With HSE, we obtain for substitutional Cd on the Ga site next to substitutional Sn on the Ga site (Cd_{Ga}–Sn_{Ga}) in gallium nitride (charge +1, spin 1/2, about Cs symmetry, nucleus: N with 3 Ga at 1.90 to 1.92 Å and 1 Cd at 2.13 Å, 3.57 Å from the atom with the most spin, mean of 2 alike) a principal ¹⁴N hyperfine value (smallest in size) of -1.24 MHz, a principal ¹⁴N hyperfine value (middle in size) of -1.28 MHz, a principal ¹⁴N hyperfine value (largest in size) of 7.94 MHz and a core-polarization part of the isotropic ¹⁴N hyperfine coupling of -3.05 MHz. Calculations on substitutional Be on the Al site next to an Al vacancy defect (Be_{Al}–Vac_{Al}) in aluminum nitride (charge -1, spin 3/2, about Cs symmetry, nucleus: N with 3 Al at 1.87 Å, 3.44 Å from the atom with the most spin) with HSE (remark: a state with opposed spins is lower; the ground state is unsure) yield a principal ¹⁴N hyperfine value (smallest in size) of -1.66 MHz, a principal ¹⁴N hyperfine value (middle in size) of -1.76 MHz, a principal ¹⁴N hyperfine value (largest in size) of 33.3 MHz and a core-polarization part of the isotropic ¹⁴N hyperfine coupling of -11.6 MHz.